First-principles data

* Bi2ZnS4 (space group Fd-3m): G0W0 with spin-orbit coupling computed electronic band gap 0.8 eV
* Heusler LiNi2Ge (space group Fm-3m), (110) surface: DFT-r2SCAN (remark: on (110), O next to Li and Ni, H to Ni) DFT-r2SCAN reaction barrier for H2O dissociation starting from the free molecule and clean surface 0.06 eV, r2SCAN H2O* dissociation barrier 0.69 eV, r²SCAN transition state energy for dissociative chemisorption of H2O 0.06 eV, H2O dissociated-state energy with the fragments next to each other (r2SCAN meta-GGA) -0.59 eV
* intermetallic W4Ni2Rh3Ir7 (space group P-4m2, tetragonal): DFT-r2SCAN shear modulus 170 GPa, modulus of elasticity in tension 436 GPa
* Cs2F2H4KY (space group I4/mmm, tetragonal): DFT-r2SCAN magnetic moment per atom 0.0 μB per atom
* AlAsBe7Te7 (space group Pmm2, orthorhombic), start: r²SCAN: GW (G0W0@r2SCAN) computed electronic band gap 3.0 eV
* Ag2LiP3S9 (space group C2/m, monoclinic): r2SCAN+rVV10 computed minimum direct energy gap 1.89 eV
* intermetallic Ni3Pd2Au (space group P-1, triclinic): DFT-r2SCAN bulk modulus K 180 GPa
* Cs8I8O48Sn7U (space group C2, monoclinic): DFT-r2SCAN shear modulus 20 GPa, modulus of elasticity in tension 53 GPa